Simulation summary

| compound | system | method | remark | smallest-magnitude principal value of the ¹³C hyperfine tensor [MHz] | ¹³C hyperfine tensor eigenvalue with the second-largest absolute value [MHz] | largest-magnitude principal value of the ¹³C hyperfine tensor [MHz] | core spin-polarisation contribution to the ¹³C Fermi contact term [MHz] |
|---|---|---|---|---|---|---|---|
| cubic diamond (C) | Va(C)–N(C) center, charge 0, spin 1/2, about Cs symmetry, nucleus: C with 4 C at 1.54 to 1.56 Å, 2.43 Å from the atom with the most spin, mean of 2 alike | HSE06 | may be spin-contaminated | 27.0 | 27.2 | 41.3 | -4.41 |
| 4H-SiC | P(C)–B(C) center, 4H polytype, charge +1, spin 1/2, on the quasi-cubic site of C and the quasi-cubic site of C, about C1 symmetry, nucleus: C with 4 Si at 1.88 to 1.90 Å, 3.07 Å from the atom with the most spin | HSE06 | - | 10.4 | 10.5 | 34.7 | -8.73 |